Calculations on P on Si's site in α-quartz SiO2 [P3221] (in its lowest form at each charge) with DD-r²SCAN (remark: not checked against measurements) yield a lowest of the three principal elastic dipole components, charge +1, Fermi level pinned to the VBM (positive = lattice dilation) of -4.3 eV, an intermediate principal value of the elastic dipole tensor (positive = expansive) for charge state +1, Fermi level at the VBM of -2.1 eV and a P_max(q = +1, E_F = E_VBM), largest eigenvalue of the elastic dipole tensor (positive = expansion) of -1.7 eV.
With HSE06 hybrid DFT, we obtain for Ni on Hf's site in monoclinic HfO2 [P21/c] (in its lowest form at each charge) (remark: the spin is unsure; the supercell may bias an open shell's anisotropy; not checked against measurements) a lowest of the three principal elastic dipole components, charge -1, Fermi level pinned to the VBM (positive = lattice dilation) of -9.4 eV, an intermediate principal value of the elastic dipole tensor (positive = expansive) for charge state -1, Fermi level at the VBM of -2.4 eV and a P_max(q = -1, E_F = E_VBM), largest eigenvalue of the elastic dipole tensor (positive = expansion) of 0.1 eV.
Calculations on B on C's site next to N on C's site in 3C-SiC [F-43m] (in its lowest form at each charge) with r2SCAN meta-GGA (remark: not checked against measurements) yield a minimum principal component of the elastic dipole tensor for q = 0 (positive = expansive) of 3.0 eV, a second-largest principal component of the elastic dipole tensor for charge state 0 (positive if the defect expands the lattice) of 3.2 eV and a maximum eigenvalue of the elastic dipole tensor P_ij for q = 0 (positive = expansive) of 3.7 eV.
Calculations on the v_Ga-As_N complex in gallium nitride (GaN) (charge-state-specific ground-state geometry) with DD-r²SCAN (remark: not checked against measurements) yield a lowest of the three principal elastic dipole components, charge -2, Fermi level pinned to the VBM (positive = lattice dilation) of 2.5 eV, an intermediate principal value of the elastic dipole tensor (positive = expansive) for charge state -2, Fermi level at the VBM of 13.2 eV and a P_max(q = -2, E_F = E_VBM), largest eigenvalue of the elastic dipole tensor (positive = expansion) of 21.6 eV.
Calculations on Oᵢ in silicon (Si) (most stable configuration on the diffusion path) with HSE06 hybrid DFT (remark: the same calculation in r2SCAN missed its lab check) yield a minimum principal component of the elastic dipole tensor for q = 0 (positive = expansive) of 2.6 eV, a second-largest principal component of the elastic dipole tensor for charge state 0 (positive if the defect expands the lattice) of 2.6 eV and a maximum eigenvalue of the elastic dipole tensor P_ij for q = 0 (positive = expansive) of 17.9 eV.
With HSE06 hybrid DFT, we obtain for Fᵢ in argutite (germanium dioxide) (most stable configuration on the diffusion path) (remark: a rival form or path lies close; not checked against measurements) a lowest of the three principal elastic dipole components, charge +1, Fermi level pinned to the VBM (positive = lattice dilation) of 11.6 eV, an intermediate principal value of the elastic dipole tensor (positive = expansive) for charge state +1, Fermi level at the VBM of 16.1 eV and a P_max(q = +1, E_F = E_VBM), largest eigenvalue of the elastic dipole tensor (positive = expansion) of 25.4 eV.
With HSE06 hybrid DFT, we obtain for a vacancy of O next to a vacancy of O in HfZrO4 [Pc] (an ordered alloy, in its lowest form at each charge) (remark: the pair may not be bound; not checked against measurements) a lowest of the three principal elastic dipole components, charge +4, Fermi level pinned to the VBM (positive = lattice dilation) of -6.2 eV, an intermediate principal value of the elastic dipole tensor (positive = expansive) for charge state +4, Fermi level at the VBM of -1.0 eV and a P_max(q = +4, E_F = E_VBM), largest eigenvalue of the elastic dipole tensor (positive = expansion) of 6.1 eV.
With HSE06 hybrid DFT, we obtain for the Hᵢ-v_B complex in c-boron arsenide (charge-state-specific ground-state geometry) (remark: not checked against measurements) a lowest of the three principal elastic dipole components, charge -2, Fermi level pinned to the VBM (positive = lattice dilation) of 0.6 eV, an intermediate principal value of the elastic dipole tensor (positive = expansive) for charge state -2, Fermi level at the VBM of 3.0 eV and a P_max(q = -2, E_F = E_VBM), largest eigenvalue of the elastic dipole tensor (positive = expansion) of 3.0 eV.
With HSE06 hybrid DFT, we obtain for As on N's site in beta-Si3N4 [P63/m] (in its lowest form at each charge) (remark: not checked against measurements) a minimum principal component of the elastic dipole tensor for q = 0 (positive = expansive) of 6.5 eV, a second-largest principal component of the elastic dipole tensor for charge state 0 (positive if the defect expands the lattice) of 22.8 eV and a maximum eigenvalue of the elastic dipole tensor P_ij for q = 0 (positive = expansive) of 31.1 eV.
With r2SCAN meta-GGA, we obtain for P on O's site in wurtzite ZnO [P63mc] (in its lowest form at each charge) (remark: not checked against measurements) a lowest of the three principal elastic dipole components, charge -1, Fermi level pinned to the VBM (positive = lattice dilation) of 11.5 eV, an intermediate principal value of the elastic dipole tensor (positive = expansive) for charge state -1, Fermi level at the VBM of 11.5 eV and a P_max(q = -1, E_F = E_VBM), largest eigenvalue of the elastic dipole tensor (positive = expansion) of 12.3 eV.
Calculations on O on N's site next to O on N's site in wurtzite AlN [P63mc] (in its lowest form at each charge) with r2SCAN meta-GGA (remark: not checked against measurements) yield a minimum principal component of the elastic dipole tensor for q = 0 (positive = expansive) of -1.3 eV, a second-largest principal component of the elastic dipole tensor for charge state 0 (positive if the defect expands the lattice) of 3.9 eV and a maximum eigenvalue of the elastic dipole tensor P_ij for q = 0 (positive = expansive) of 18.3 eV.
Calculations on interstitial Br in InGaZnO4 [P2/m] (with its cations ordered, in the lowest form on its migration path) with HSE06 hybrid DFT (remark: a rival form or path lies close; not checked against measurements) yield a lowest of the three principal elastic dipole components, charge +1, Fermi level pinned to the VBM (positive = lattice dilation) of 20.2 eV, an intermediate principal value of the elastic dipole tensor (positive = expansive) for charge state +1, Fermi level at the VBM of 30.2 eV and a P_max(q = +1, E_F = E_VBM), largest eigenvalue of the elastic dipole tensor (positive = expansion) of 37.7 eV.